Q: What does r2SCAN with semicore states give for a Zn atom (bonded to 4 O at 1.95 to 2.03 Å) in amorphous InGaZnO4 of low density (4.75 g/cm³) (defect-free, quenched sample 3) (remark: such values missed their lab check; a learned potential made the glass)?
A: The ⁶⁷Zn quadrupolar coupling constant C_Q is 9.7 MHz.

Task: estimate the r²SCAN result for a Zn atom (bonded to 3 O and 1 H; to 4 O without the defect; 1.94 Å from the defect) at an O vacancy holding two H (charge +2; as one H on metal and a hydroxyl; the missing O was bonded to 1 In, 1 Ga and 2 Zn; nearest metals Ga at 1.8 Å, Zn at 2.1 Å, In at 2.5 Å, Zn at 2.9 Å and Zn at 3.5 Å) in a-InGaZnO (In:Ga:Zn = 4:2:3) (remark: such values missed their lab check; a learned potential made the glass).
Answer: ⁶⁷Zn quadrupolar coupling constant C_Q -38.8 MHz and electric field gradient asymmetry parameter 0.59

Task: estimate the LAK on r2SCAN geometries result for a Zn atom (bonded to 3 O; to 4 O without the defect; 1.72 Å from the defect) at an O vacancy (charge 0; the missing O was bonded to 1 In and 3 Zn; nearest metals Zn at 1.7 Å, In at 1.9 Å, Zn at 2.1 Å, Zn at 2.4 Å and Zn at 3.2 Å) in amorphous ternary oxide containing indium and zinc in a mole ratio of 1 to 3 (remark: such values missed their lab check; a learned potential made the glass; it may ionize in a larger cell).
Answer: ⁶⁷Zn quadrupolar coupling constant C_Q 22.3 MHz

Q: What does HSE06 on r2SCAN geometries give for a Zn atom (bonded to 4 O; 2.58 Å from the defect) at interstitial H (charge +1; as a hydroxyl; nearest metals Ga at 2.4 Å, Zn at 2.6 Å, In at 2.6 Å, Ga at 3.1 Å and Ga at 3.5 Å) in amorphous In-Ga-Zn oxide (In:Ga:Zn = 1:1:4) (remark: such values missed their lab check; a learned potential made the glass)?
A: The ⁶⁷Zn quadrupolar coupling constant C_Q is -22.9 MHz.